Ni<sub>3</sub>Mg<sub>2</sub>Si (No. 166) | RPA@r2SCAN | formation energy -0.42 eV/atom
Ir<sub>6</sub>MnTi (No. 187) | GGA-PBEsol | formation energy -0.42 eV/atom
Ti2Sn3S6Se4 (P3m1) | vdW-DF2 | formation energy -0.70 eV/atom
B<sub>4</sub>NP<sub>2</sub>As (No. 156) | HSE | formation energy -0.14 eV/atom
Co3Ni3Cu (Cm) | HSE (remark: doubtful: it includes the strain energy of another functional's geometry) | formation energy -0.05 eV/atom
Lu2ScO2 (I4/mmm) | HSE | formation energy -2.21 eV/atom
Sr3Bi2S6 (R-3m) | r2SCAN+D3(BJ) | formation energy -1.58 eV/atom
CdSn<sub>2</sub>Pb<sub>3</sub>S<sub>6</sub> (No. 12) | r²SCAN | formation energy -0.59 eV/atom
V<sub>3</sub>ZrS<sub>5</sub>Te<sub>3</sub> (No. 156) | MACE-MPA-0 (machine-learned potential) (remark: doubtful: it includes the strain energy of another functional's geometry) | formation energy -0.72 eV/atom
Ba6Zn2GaIn3 (Immm) | r²SCAN | formation energy -0.37 eV/atom
MoV<sub>2</sub>CrN<sub>4</sub> (No. 164), P-3m1 ordered phase, 9% dissimilar pairs | r²SCAN | formation energy -0.89 eV/atom
Al<sub>5</sub>Co<sub>2</sub>Ti (No. 139) | vdW-DF-cx | formation energy -0.51 eV/atom
TaTiNbMo5 (I4mm) | r2SCAN+SOC | formation energy -0.13 eV/atom
ZnLi<sub>4</sub>Hf (No. 216) | DFT-LDA (remark: doubtful: it includes the strain energy of another functional's geometry) | formation energy 0.22 eV/atom
CaHgGe (Pnma) | PET-MAD-S 1.6 (machine-learned potential) | formation energy -0.50 eV/atom
ordered Sn<sub>0.25</sub>Ge<sub>0.75</sub>Se<sub>0.5</sub>Te<sub>0.5</sub> (No. 160) | N12 (remark: doubtful: it includes the strain energy of another functional's geometry) | formation energy -0.17 eV/atom
ordered TiSi<sub>0.5</sub>Ge<sub>1.5</sub> (No. 5) | RPA@r2SCAN | formation energy -0.39 eV/atom
Sb<sub>2</sub>AlNAs<sub>2</sub> (No. 164) | HSE (remark: doubtful: it includes the strain energy of another functional's geometry) | formation energy 0.36 eV/atom
Sc2MnMoO6 (R3) | r²SCAN | formation energy -2.90 eV/atom
Au2HgSnSSe3 (Cm) | optB88-vdW | formation energy -0.14 eV/atom
SnCu<sub>5</sub> (No. 12) | r²SCAN | formation energy 0.05 eV/atom
PdAu3Ga6 (P3m1) | r2SCAN-L (remark: doubtful: it includes the strain energy of another functional's geometry) | formation energy -0.23 eV/atom
BaPbSe3 (I4/mcm) | MS-PBEl (remark: doubtful: it includes the strain energy of another functional's geometry) | formation energy -0.98 eV/atom
vanadium(II) oxide (VO) (No. 166), C2/m starting geometry | revTPSS | formation energy -1.70 eV/atom [measured: VO (face-centred cubic, Fm-3m): formation enthalpy -431.8 kJ/mol (298 K)]
L12 Ga<sub>3</sub>Np | GGA-PBEsol | formation energy -0.19 eV/atom
ordered CdS<sub>0.2</sub>Se<sub>0.2</sub>Te<sub>0.6</sub> (No. 160), R3m ordered phase, 7% dissimilar pairs | TM (remark: doubtful: it includes the strain energy of another functional's geometry) | formation energy -0.39 eV/atom
NiLiAs (F-43m) | HSE | formation energy -0.39 eV/atom
MgLaZn2In (C2) | GGA-PBEsol | formation energy -0.35 eV/atom
Cr2Pd2AgAu3 (Fmmm) | HSE | formation energy -0.20 eV/atom
Cu<sub>5</sub>O<sub>8</sub> (No. 216) | r²SCAN (remark: doubtful) | formation energy -0.42 eV/atom
Al<sub>6</sub>Pt<sub>5</sub> (No. 71) | DFT-LDA (remark: doubtful: it includes the strain energy of another functional's geometry) | formation energy -0.95 eV/atom
Pt<sub>7</sub>Ge<sub>2</sub>Si<sub>2</sub> (No. 156) | vdW-DF-cx (remark: doubtful: it includes the strain energy of another functional's geometry) | formation energy -0.28 eV/atom